{"compound": "Zn2SnSiN4", "space_group": "Pmn21", "system": "Li on Zn's site", "method": "derived from HSE06, and from the study of a defect (r2SCAN, against HSE06's band edges, with one trapped carrier's self-interaction removed)", "depth of the dopant acceptor level from the nearest band edge [eV]": 0.50}
{"compound": "tetragonal As4CdSi2Zn", "space_group": "I-4", "system": "B replacing Si", "method": "derived from HSE06 and from a hydrogen-like model (on r2SCAN's band mass)", "depth of the dopant acceptor level from the nearest band edge [eV]": 0.03}
{"compound": "tetragonal Ca2Ge7O16", "space_group": "P-4b2", "system": "Ga replacing Ge", "method": "derived from HSE06, and from the study of a defect (r2SCAN, against HSE06's band edges, with one trapped carrier's self-interaction removed)", "depth of the dopant acceptor level from the nearest band edge [eV]": 1.60}
{"compound": "rhombohedral ErTe2Tl", "space_group": "R-3m", "system": "Ca replacing Er", "method": "derived from HSE06 and from a hydrogen-like model (on r2SCAN+rVV10's band mass)", "remark": "4f levels left out", "depth of the dopant acceptor level from the nearest band edge [eV]": 0.01}
{"compound": "orthorhombic Y2Mo3O12", "space_group": "Pbcn", "system": "Nb on Mo's site", "method": "derived from HSE06, and from the study of a defect (r2SCAN, against HSE06's band edges, with one trapped carrier's self-interaction removed)", "depth of the dopant acceptor level from the nearest band edge [eV]": 2.06}